Task: estimate the RPBE result for a Sn adatom on W(211) (remark: the same calculation in r2SCAN+rVV10 missed its lab check on barriers).
Answer: Ea for hopping along the fast-diffusion direction 0.301 eV and second-lowest directional hopping barrier for surface diffusion 1.308 eV

Task: estimate the HSE06 result for the complex formed by a N-for-O substitution and a Ti-for-Zr substitution in monoclinic ZrO2 (charge 0, spin 1/2, on the O site with 3 Zr at a mean 2.09 Å, about C1 symmetry, nucleus: O with 3 Zr at 2.05 to 2.16 Å, 2.83 Å from the atom with the most spin) (remark: this charge is never the stable one).
Answer: ¹⁷O principal hyperfine coupling constant (smallest in magnitude) -1.25 MHz, oxygen-17 hyperfine interaction tensor eigenvalue with the middle absolute value -1.46 MHz, ¹⁷O principal hyperfine coupling constant (largest in magnitude) -12.6 MHz and A_iso^core(¹⁷O) 2.98 MHz

Q: What does RPBE give for Mn at the Σ9 symmetric tilt GB in fcc Ir with boundary plane (114) and tilt axis [1-10] (0.8 solutes per nm² of boundary) (remark: the same calculation in r2SCAN missed its lab check; a lower structure may exist)?
A: The min. E_seg, E(most stable segregation site) − E(most stable site in bulk Ir) is -0.21 eV.

Q: What does r²SCAN ΔSCF on HSE06 geometries give for a Si atom (bonded to 3 O at 1.60 to 1.63 Å and 1 Si at 2.38 Å; 1.4 Å from the defect's centre; 4.9 Å into the amorphous SiO2 from the interface) at an O vacancy (charge 0; 5.7 Å into the amorphous SiO2 from the interface) in a stack of o-Hf0.5Zr0.5O2(100)/a-SiO2 heterostructure (remark: atoms' shifts narrowly missed their lab check; one small model of the interface; the alloy is an ordered stand-in; the frozen core made Si's shifts 12% too large in test molecules)?
A: The core-level shift (CLS) of Si 2p from its mean binding energy inside the pristine (defect-free) amorphous SiO2 is -1.03 eV.

Q: What does LAK on r²SCAN geometries give for an O atom (bonded to 2 Ga and 1 Zn at 1.83 to 1.98 Å) in non-crystalline Ga-Zn oxide of metal composition Ga:Zn = 2:1 (defect-free, melt-quenched sample 6) (remark: such values missed their lab check; a learned potential made the glass)?
A: The ¹⁷O quadrupole coupling C_Q (eQV_zz/h) is 6.08 MHz.

Q: What does transition-state theory on PBEsol with r²SCAN+rVV10's prefactor give for a single Zr adatom on bare α-quartz SiO2(0001), closed by siloxane bridges (remark: the same calculation in r2SCAN+rVV10 missed its lab check on barriers)?
A: The hop frequency per pathway in the second easiest direction at 25 °C is 9.2e+08 s⁻¹, the hop frequency per pathway in the second easiest direction at 100 °C is 4.7e+09 s⁻¹, the hop frequency per pathway in the second easiest direction at 250 °C is 3e+10 s⁻¹ and the hop frequency per pathway in the second easiest direction at 400 °C is 8.3e+10 s⁻¹.

Q: What does one-shot HSE06 on r²SCAN+rVV10 orbitals and geometries give for a free-standing (011) film of 5 cation layers cut from polar orthorhombic (Pmn21) HfO2 (indexed on a 3.4 × 5.1 × 3.8 Å cell, with 1 HF taken up on each face per 43 Å² cell, faces named by its polarization as cut) (remark: not checked against measurements)?
A: The polymorph energy of the bulk from which the slab was cut, measured from the monoclinic (P21/c) bulk is 136.2 meV per cation.

Q: What does RPBE//r²SCAN+rVV10 give for the ligand transfer F* + HCl → Cl* + HF, which hands Cl to the added Zn atom (originally bonded to 5 F) on ZnF2(110) with an extra ZnF2 formula unit (lateral cell area of 1.65 nm²) (remark: not checked against measurements)?
A: The energy of adsorption before the reaction step (negative if bound) is -0.33 eV, the reaction energy from the separated reactants to the adsorbed products, before desorption is -0.75 eV and the overall reaction energy for the lowest-energy surface structure found, separated reactants to separated products is -0.33 eV.

Q: What does RPBE-D3//r²SCAN+rVV10 give for Ta(NMe2)5 adsorbed on fluorinated β-Ga2O3(010), with 2.9 terminal F and 8.7 bridging F per nm² (molecularly adsorbed at 0.73 per nm²) (remark: not checked against measurements; partly dissociated, with a bond stretched by over 18%; the surface is metastable, as it has a lower form; a bond of the surface opens)?
A: The adsorption energy, negative when adsorption is favourable is -2.17 eV.

Task: estimate the r2SCAN result for diffusion of the pair of substitutional B and a vacancy on Si sites along the (011) twin boundary in C54 TiSi2 (with a the shortest axis and c the longest) (remark: not checked against measurements).
Answer: segregation energy referenced to the identical defect in bulk TiSi2 (negative values favor segregation) -0.35 eV

Q: What does LAK on r²SCAN geometries give for an O atom (bonded to 1 Ga and 2 Zn; 3.34 Å from the defect) (the higher in coupling of 2 such) at an O vacancy (charge 0; the missing O was bonded to 1 Ga and 3 Zn; nearest metals Zn at 1.5 Å, Zn at 1.6 Å, Zn at 1.9 Å, Ga at 1.9 Å and Zn at 3.7 Å) in non-crystalline Ga-Zn oxide of metal composition Ga:Zn = 1:1 (remark: such values missed their lab check; a learned potential made the glass)?
A: The ¹⁷O quadrupole coupling C_Q (eQV_zz/h) is 5.00 MHz.

Task: estimate the ωB97M-V//r²SCAN+rVV10 result for the etch step *AlF2 + HF(g) → *AlF2-F + H (on 1 O), where F is shared with Al (HF splitting its H-F bond; once the site has reacted with 2 HF) on Al2O3(0001) (α phase, bare surface) (lateral cell area of 1.37 nm²) (remark: not checked against measurements).
Answer: reaction energy referenced to the separated reactants -3.42 eV

Task: estimate the RPBE//rev-vdW-DF2 result for cyclo[CH2CHCHCHCHCH]/Ru(10-15) with 11.8 O/nm² preadsorbed (simulation cell of 1.35 nm² in the surface plane) (remark: the same calculation in rev-vdW-DF2 missed its lab check on clean surfaces; an adsorbed state may be short-lived; the search may have missed a lower arrangement of the layer).
Answer: E_form using CH4 gas and H2 gas as references 8.16 eV and adsorption energy relative to that on the clean surface (positive = destabilized) 2.28 eV

Task: estimate the r2SCAN result for an In atom (bonded to 5 O; to 4 O without the defect; 3.64 Å from the defect) at an O vacancy (charge 0; the missing O was bonded to 4 In; nearest metals In at 1.8 Å, In at 1.9 Å, In at 1.9 Å, In at 3.6 Å and In at 3.7 Å) in amorphous In-Ga-Zn oxide (In:Ga:Zn = 5:1:3) (remark: not checked against measurements; a learned potential made the glass; with the core hole its sign may differ).
Answer: In 1s XPS binding energy shift (initial-state approximation) referenced to the mean of all In sites in the defect-free film -0.22 eV and initial-state contribution to the In 1s binding energy shift, referenced to the same atom with no defect present -0.31 eV

Task: estimate the r²SCAN+rVV10 result for the band of the umbrella of SnH3 bonded to Ge (one mode per cell) at the reacting site after the step SnH4(g) → SnH3* + H* (at neighbouring atoms of two dimers in one row (bare Ge and bare Ge)) on bare Si(001) slab with the (2×1) reconstruction (lateral cell size 2.4 nm²) (remark: the product may have lower forms).
Answer: band position (harmonic approximation) 638 cm^-1 and harmonic wavenumber ν̃ of the deuterated analogue (D instead of H) 455 cm^-1

Task: estimate the PBEsol ΔSCF on r²SCAN+rVV10 geometries result for a surface O atom (bonded to H and Zn, and to Zr of the adsorbate; donating an H bond to O; 0.6 Å above the adsorbate-free surface's top heavy atom) beside the adsorbed product of the step O-H* + ZrCp(NMe2)3 → O-Zr(C5H5)(NMe2)2* + HNMe2 on hydroxylated wurtzite ZnO(0001), with 5.6 bridging OH per nm² (coverage 0.92 per nm²) (remark: its lab check passed, but had no case like this; the slab has an unscreened polarization field; the slab's own field lowers the top's lines by roughly 0.2 eV against the substrate's; the product may have lower forms).
Answer: O 1s BE (vs. E_vac of the adsorbate-free surface, one-point calibration to experiment) 533.87 eV and O 1s BE shift from the substrate signal 0.34 eV